Simulation summary

the gas-phase dissociation LaH(OMe)2⁻ → La(OMe)2 + H⁻ was studied in ωB97M-V//ωB97X-D3(BJ) (remark: not checked against measurements), where its fragmentation energy at 0 K equals 2.54 eV.
An ordered monolayer of the amine C4H11N (R-NH2 → RNH2*, R = butyl) on pristine m-HfO2(-111) (areal density 2.29 nm⁻², 1-molecule supercell) was studied in optB88-vdW on rev-vdW-DF2 geometries (remark: this kind of calculation missed its lab check; such changes were mostly too negative), where its surface-dipole contribution to the work function change on coating (vacuum-level step, no band bending) equals -1.44 eV.
Mn_Ga in β-gallium oxide in C2/m, no. 12 (Ga site with 6 O ligands, mean bond length 2.00 Å, net spin moment 3 μB when the charge is +1 and 4 μB when it is 0) was studied in DD-r2SCAN + one-dimensional multiphonon theory with HSE06 coupling (remark: from an extrapolated curve; other routes probably dominate; depends on where the coupling is taken; such values missed their lab check badly, and real capture can be far faster), where its direct multiphonon electron capture cross-section at 300 K, charge state +1 equals 3e-19 cm².
SrTiO3 (perovskite, 8 f.u. cell, 6 La in place of Sr, 6 Al in place of Ti) (one quasi-random cell, stress-free, space group Ama2, pseudocubic axes a ≤ b ≤ c) was studied in DFT-PBEsol (remark: not checked against measurements), where its a equals 3.800 Å, its lattice constant b equals 3.812 Å, its cell parameter along the c axis equals 3.812 Å, its V per formula unit equals 55.22 Å^3, its ⟨B–X–B⟩ angle (B = octahedral cation, X = bridging anion) equals 168.2 ° and its largest cell-angle deviation Δθ_max from 90° equals 0.3 °.
an added Al atom in a-Zr2Al2O7 (charge state q = +3, arithmetic mean over cells) was studied in DFT (r2SCAN) (remark: a learned potential made the glass), where its Bader charge of Al at the start of migration equals 2.58 e, its total spin magnetic moment at the initial NEB endpoint equals 0 Bohr magnetons, its minimum Al–neighbour separation at the beginning of the migration path equals 1.77 Å and its deformation energy of the glass, initial site of the hop equals 6.13 eV.
Within DFT (r2SCAN), an isolated [10-10] wire in vacuum, 0.57 nm in diameter, of hexagonal tantalum nitride in P-6m2, no. 187 (12 atoms per unit cell, composition Ta6N6, T = 300 K, transport along the wire axis) (remark: not checked against measurements; magnetic here, unlike the bulk, perhaps spuriously; not relaxed again in its lowest spin state; another spin state competes) is found to have a G_ball (ΔEF = -0.2 eV) of 0.624 G₀, a G_ball (ΔEF = -0.1 eV) of 0.378 G₀, a G_ball (ΔEF = +0.1 eV) of 0.528 G₀ and a G_ball (ΔEF = +0.2 eV) of 1.06 G₀.
gaseous CH2Br2 (name: dibromomethane) was studied in ωB97M-V without VV10//ωB97X-D3(BJ), where its permanent dipole moment equals 1.42 D and its mean static electronic polarisability equals 8.60 Å^3.
The ligand transfer O* + NbF5 → O-NbF4* + F*, which hands F to a top Zn atom (originally bonded to 3 O) on bare wz-ZnO(10-10) (A = 1.34 nm² per surface cell) was studied in rev-vdW-DF2//r2SCAN+rVV10 (remark: not checked against measurements; a higher saddle may lie on the way), where its activation energy from the adsorbed state equals 0.54 eV, its transition-state energy relative to the separated reactants equals -1.81 eV and its reverse activation energy equals 0.25 eV.
A free-standing 2.99 nm thick (0001) film of Ru in P63/mmc (14 atomic layers, with 7.9 O atoms/nm² adsorbed in an ordered layer on the top face) was studied in DFT (r2SCAN), where its adsorbate height h_O measured from the film's topmost atom equals 1.16 Å and its shortest O–Ru adsorbate–substrate distance equals 1.98 Å.
A Ga atom (bonded to 4 O; 3.63 Å from the defect) at an O vacancy (charge 0; the missing O was bonded to 1 In, 1 Ga and 2 Zn; nearest metals Ga at 1.4 Å, Zn at 1.4 Å, In at 2.5 Å, Zn at 2.7 Å and Zn at 3.4 Å) in amorphous InGaZnO_x (In/Ga/Zn molar ratio 1/3/2) was studied in HSE06 on r2SCAN geometries (remark: such values missed their lab check; a learned potential made the glass; the sign means little, as η is near 1), where its C_Q(⁷¹Ga) equals 13.4 MHz.
An O atom (bonded to 1 In, 1 Ga and 2 Zn; 3.97 Å from the defect) at interstitial H (charge -1; as a hydroxyl; nearest metals Zn at 2.4 Å, Zn at 2.4 Å, Ga at 2.5 Å, Zn at 2.6 Å and Ga at 2.8 Å) in amorphous InGaZnO_x (In/Ga/Zn molar ratio 4/2/3) was studied in LAK on r2SCAN geometries (remark: such values missed their lab check; a learned potential made the glass; it may ionize in a larger cell; metals trap two of the electrons, and in HSE06 such forms are almost never as stable as charge +1), where its ¹⁷O quadrupolar coupling constant C_Q equals -2.52 MHz.
Within r2SCAN+rVV10, wurtzite Al0.75Sc0.25N alloyed with Y at 4.17% of the cation sites (single-domain, fully relaxed Al34Sc12Y2N48 supercell, one special quasi-random structure) is found to have a frozen-ion piezoelectric constant e33 of -0.50 C/m2, an internal-strain contribution to the piezoelectric constant e33 of 2.75 C/m2 and a C33 (clamped-ion) of 377 GPa.